Simulation summary

| Crystal | Symmetry | Method | Bulk modulus [GPa] | experimental value |
|---|---|---|---|---|
| IrWO5 | Amm2, No. 38 | GGA-PBEsol | 225 | - |
| Ag2InSnSb2 | R3m | r²SCAN | 63 | - |
| Ca4N2HCl | R-3m, No. 166 | PBE0 | 58 | - |
| NiAl4Ga | P4/mmm, No. 123 | GGA-PBEsol | 95 | - |
| ordered RbMg0.5Hg0.5F3 | Fm-3m, No. 225 | GGA-PBEsol | 65 | - |
| Sr2Nb2O7 | C2/m, No. 12 | PET-OMAD-S (machine-learned potential) | 82 | - |
| PtAu2Cu | Cmmm, No. 65 | HSE | 169 | - |
| K3HCl2 | P-3m1, No. 164 | GGA-PBEsol | 16 | - |
| FrZnI3 | P63/mmc | PET-MAD-S 1.6+D3(BJ) (machine-learned potential) | 17 | - |
| YCo2P2 | I4/mmm, No. 139 | SevenNet-l3i5 (machine-learned potential) | 152 | - |
| ordered InP0.4As0.6 | Cm, No. 8 | GGA-PBEsol | 60 | - |
| BAl3P3As | Pmm2, No. 25 | r²SCAN | 97 | - |
| TiGeS2Se2 | P-3m1, No. 164 | r2SCAN+rVV10 | 39 | - |
| Ca2AuCu | P4/mmm | GGA-PBEsol | 51 | - |
| Nowotny–Juza LiZnAs | - | GGA-PBEsol | 60 | - |
| GaP | P4_2/mnm, No. 136 | GGA-PBEsol | 78 | GaP (F-43m): bulk modulus 88.8 GPa (single crystal, 300 K, from single-crystal elastic constants) |